DFT results

crystal; space group; case; theory; remark; surface energy σ [J m-2]
orthorhombic iron monoaluminide(001) surface; Imma, orthorhombic; 12.2 Å film; DFT-HSE06; doubtful: it includes the strain energy of another functional's geometry; 1.3